crystal  space group  functional  result  measured
rutile MnF2  P42/mnm  HSE06+D3  theoretical energy gap 4.8 eV  band gap 9.0 eV (rutile)
Pd4La3Ge4  Immm  r²SCAN  E_f -1.0 eV atom⁻¹  -
Ti3Fe5O14  Cm  r2SCAN+U  theoretical minimum direct band gap 0.49 eV  -
FeLi3O4  Cmmm  r2SCAN+U  ρ 3.61 g/cm³; E_hull (compound itself excluded from the hull) 79 meV per atom; electronic density of states at the Fermi level N(EF) 0.14 per eV per atom  -